First-principles data

hydroxylated α-quartz SiO2(0001) with 9.7 geminal silanols per nm², etch step (*O)2SiF(OH) + HF(g) + H2O(g) → (*O)SiF2(OH) + *OH + H2O(g) (HF breaking the Si-O back bond, with H2O as the proton's relay), 1.44 nm² slab cell; HSE06-D3(BJ)//r2SCAN+rVV10 (remark: not checked against measurements); total adsorption energy of both molecules before reaction, negative if bound -0.95 eV; reaction energy at infinite separation of both reactants and products 0.44 eV; most favorable ΔE_r among the sites examined, with reactants and products both at infinite separation -0.22 eV; energy of the adsorbed products relative to the separated reactants, before desorption -0.15 eV